Simulation summary

formula & space group & theory & bulk modulus [GPa] \\
\hline
gallium aluminum nitride Ga2AlN3 & Immm, #71 & r²SCAN & 257 \\
K2Te & Fm-3m & LDA & 17 \\
hafnium zirconium vanadium nitride HfZr4VN6 & Pm, #6 & MACE-MPA-0 (machine-learned potential) & 234 \\
InGa2AlSb4 & Cm & PET-MAD-S 1.6 (machine-learned potential) & 47 \\